First-principles data

compound, symmetry, case, theory, remark, result
sodium lithium phosphide (NaLi2P), No. 160, -, PBEsol, -, calculated E_g^dir 0.519 eV
CaPtSiGe2, I4mm, +1.2% biaxial strain in the (110) plane, r2SCAN, -, volume 19.2 Å³ per atom
Cu2Sc2Ba3O5S2, No. 139, "-2.25% uniaxial deformation along [001], cell otherwise fixed", PBEsol, without LO-TO splitting, top zone-centre optical mode 727 1/cm
laitakarite (Bi4Se3), -, -1.5% uniaxial deformation along [1-100], GFN1-xTB (tight binding), -, lowest zone-centre optic mode frequency (negative when imaginary) 24.64 1/cm
HfNb2Au9 intermetallic, No. 164, -, HSE06, "doubtful: a missing or small moment may come from starting with too little spin, or none", density of states within about 0.4 eV of the Fermi energy 1.046 states/eV per atom
Al4SiGe3P4, No. 8, "+2% biaxial strain parallel to (001), zero out-of-plane strain", r2SCAN, -, lowest zone-centre optic mode frequency (negative when imaginary) 76.72 1/cm
Al2In3P3As2, No. 160, under 1.5 GPa pressure, HSE06, -, a-axis length 4.079 Å; lattice parameter c 50.12 Å; ρ 4.422 g cm⁻³; average nearest-neighbor distance ⟨d_NN⟩ 2.468 Å; shortest bond length from In to its first coordination sphere 2.516 Å; longest center-to-vertex distance in the In coordination polyhedron 2.606 Å
manganese tin fluoride (MnSnF6), No. 2, -, HISS, -, maximum local spin moment 4.497 Bohr magnetons
yttrium scandium gallium nitride (YScGa2N4), No. 123, -, rVV10, -, density of states within about 0.2 eV of the Fermi energy 0.132 states/eV per atom
Na2Cs2SeTe, No. 99, -, DD-r2SCANH, -, calculated E_gap 3.84 eV
Sc3CoNiZn intermetallic, No. 139, -, LDA, doubtful: it includes the strain energy of another functional's geometry, ΔH_f -0.44 eV/atom
strontium aluminum niobium oxide (Sr2AlNbO6), No. 225, +0.8% uniaxial deformation along [110], DD-PBE0, -, calculated E_g^dir 5.113 eV